transition-state theory on HSE06-D3(BJ)//r2SCAN+rVV10 gives the reaction O-H* + BuCHCH2 → O-(BuCHCH2·H)* (BuCHCH2 = 1-hexene) on methylated amorphous SiO2 (a model of SiOCH), with 2.8 Si-CH3 and 1.4 OH per nm² (1.45 nm² cell, gas at 10 Pa) (remark: r2SCAN+rVV10 missed its lab check on sticking probabilities; one patch of a glass that a learned potential made; the slab may have a lower form) a log10(r_net / s⁻¹) per site at 150 °C, competing reactions neglected of -15.8, a log10(r_net / s⁻¹) per site at 250 °C, competing reactions neglected of -13.1, a log10(r_net / s⁻¹) per site at 350 °C, competing reactions neglected of -11.2 and a log10(r_net / s⁻¹) per site at 450 °C, competing reactions neglected of -9.8.
r2SCAN+rVV10//rev-vdW-DF2 predicts that *CHCC → *CCC + *H on the Ni/Si-terminated NiSi(111) facet (remark: the same calculation in rev-vdW-DF2 missed its lab check) has an activation barrier relative to the adsorbed reactant of 1.81 eV.
rev-vdW-DF2 predicts that the decomposition CH₃N* → CH₃* + N* over Ni-terminated δ-Ni₂Si(100), indexed with b < a < c (remark: not checked against measurements) has a ΔrE for separately adsorbed species of 0.37 eV.
a collision-limit estimate on r2SCAN-D4//PBE0-D3(BJ) with Lindemann falloff predicts that the gas-phase reaction H2O2 → 2 OH (remark: not checked against measurements) has a log10 of the upper limit to the rate constant in s⁻¹ at 300 °C in 100 Pa of N₂ of -7.0.